DFT results

formula  space group  system  method  result
PbMgO2  Amm2, No. 38  -  rev-vdW-DF2  orientationally averaged effective hole mass (harmonic average) 0.754 m₀
AuNiMn2Sb2  R3m, No. 160  biaxial ε∥ = +0.5%, (0001) plane  DFT (PBE)  net spin moment 1.5 μB per atom